Calculated properties

1. clean β-Si₃N₄ (0001) surface after reconstruction, one impact of a neutral 25 eV N atom, impacting along the normal, in-plane distances 1.78 Å from N (0.8 Å below the top) and 0.46 Å from Si (1.9 Å below the top), at 0 K, when the force on the projectile peaks: PBEsol on r2SCAN geometries (remark: not checked against measurements; one trajectory, not a mean) potential energy with respect to the substrate at rest and the projectile at infinite separation 14.96 eV